First-principles data

* yttrium aluminum nitride Y₃AlN [Pm3̄m]: HSE06 ΔE_f -1.04 eV atom⁻¹
* KNaAu2Te2 [Amm2], on the lattice of KNaAu2Se2: GW (G0W0@HSE06) computed band gap 2.20 eV
* lutetium osmium silicide LuOs₂Si₂ [I4/mmm]: HSE06 computed band gap 0.00 eV
* LaScNiCu intermetallic [Amm2], in the LaYNiCu lattice: HSE06 computed band gap 0.00 eV
* Pd2Cu [I4/mmm], on the lattice of Au2Cu: LDA near-Fermi-level density of states (DOS, window half-width ≈ 0.2 eV) 1.488 states/eV per atom, mean Fermi speed 2.612 10⁵ m/s
* zinc selenide ZnSe [P6₂22]: rSCAN computed band gap 1.17 eV [experimental value: ZnSe (cubic, F-43m): band gap = 2.67 eV (300 K)]
* InAg3 [Pmmm]: PBEsol λ_e-ph 0.314, electronic mean free path ℓ at 300 K 18.28 nm
* CdPb3S3Se [Pmmm]: GW (G0W0@HSE06) computed band gap 0.83 eV
* Mo3NbN4 [I4/mmm]: r²SCAN+SOC average volume per atom 10.3 Å³ per atom
* ScTiAg₂ intermetallic [Pmma]: r2SCAN near-Fermi-level density of states (DOS, window half-width ≈ 0.2 eV) 0.859 states/eV per atom, spin polarization P close to the Fermi level 12.20 %, largest single-site spin moment (m_max) 0.977 Bohr magnetons
* strontium manganese germanide SrMnGe [P4/nmm], uniaxial strain ε = -1% along [001]: AM05 total magnetic moment per atom 0.73 μ_B/atom
* rubidium yttrium fluoride RbYF₄ [P4/mmm]: PET-MAD-S 1.6 (machine-learned potential) average volume per atom 16.2 Å³ per atom
* PdPt2Sb2 [R-3m]: LDA near-Fermi-level density of states (DOS, window half-width ≈ 0.2 eV) 0.376 states/eV per atom
* Ga₂BN₂P [Imm2], uniaxial strain ε = -1% along [001]: r2SCAN average volume per atom 11.6 Å³ per atom
* barium cadmium oxide BaCd₂O₃ [P3̄m1]: MACE-MPA-0 (machine-learned potential) ΔE_f -1.56 eV atom⁻¹
* cesium rubidium lanthanum iodide CsRb₂LaI₆ [R3]: PET-MAD-S 1.6+D3(BJ) (machine-learned potential) compression modulus 10 GPa
* ZrSn₂ intermetallic [I4/mcm]: r²SCAN+D3(BJ)+SOC average volume per atom 26.3 Å³ per atom
* antiperovskite Na₃OI: LC-ωPBE computed direct band gap 8.706 eV
* CaNbO3 [R-3c]: PBEsol refractive index n (λ = 193 nm) 1.720, extinction coefficient at 193 nm 1.193
* rutile SnO2 [P42/mnm], +0.75% biaxial strain in the (100) plane: rigid-ion Morse (force field) strain energy E_s 1.348 meV/atom, ⟨σ_∥⟩ (tension positive) 2.394 GPa
* FePdNi4 [F-43m]: vdW-DF-cx near-Fermi-level density of states (DOS, window half-width ≈ 0.2 eV) 1.171 states/eV per atom, spin polarization P close to the Fermi level -42.15 %, largest single-site spin moment (m_max) 3.017 Bohr magnetons
* HfSi3O8 [Immm]: PBEsol Debye temperature Θ_D from the average sound velocity 790.9 K
* Mg4Zn3O7 [I4/mmm], -3% biaxial strain in the (001) plane: PET-OMat-S (machine-learned potential) strain energy E_s 15.90 meV/atom, ⟨σ_∥⟩ (tension positive) -9.293 GPa
* AlNbO4 [Cmmm], +1.5% uniaxial strain along [100]: PBEsol (remark: without LO-TO splitting) highest optical phonon frequency at Γ 795 cm^-1
* GeSi₄C₄Sn [I4̄], uniaxial strain ε = +1.5% along [001]: r2SCAN unit cell dimension a 7.400 Å, cell length c 4.827 Å, mass per unit volume 4.419 g/cm^3, average nearest-neighbour interatomic distance 1.984 Å, shortest bond length from Si to its first coordination sphere 1.917 Å, longest Si–neighbour distance in the first coordination sphere 1.939 Å
* ordered Rb₀.₈Li₀.₂H [R3̄m]: BLYP (remark: doubtful) conduction-band effective mass 0.52 mₑ
* scandium zirconium germanide ScZr₃Ge₂ [P4̄m2]: AM05 ΔE_f -0.70 eV atom⁻¹
* HfTiN2O [I4mm], +1.6% biaxial strain in the (110) plane: HSE06 computed band gap 2.09 eV
* ordered InP₀.₅Sb₀.₅ [Cm]: HSE06 average volume per atom 30.0 Å³ per atom
* SOCl₂ [P2₁/m]: optB88-vdW (remark: doubtful: it relaxed to a cell whose proportions differ from the given one's by over 8%) minimum optical phonon frequency ω_min at the Γ point (imaginary modes negative) 61.79 cm^-1
* ordered Sn₀.₂₅Ge₀.₇₅ [Cm]: PBEsol near-Fermi-level density of states (DOS, window half-width ≈ 0.4 eV) 0.068 states/eV per atom, Γ-point frequency of the computational cell's topmost phonon branch 269.3 cm^-1
* magnesium vanadium telluride MgV₂Te₄ [C2/m]: MACE-MPA-0 (machine-learned potential) ΔE_f -0.47 eV atom⁻¹